DFT results

formula & space group & system & method & remark & long-wavelength index of refraction (isotropic average) \\
\hline
Zn4SSe2Te & Pmm2 & at 1 GPa & DFT (PBEsol) & doubtful & 2.768 \\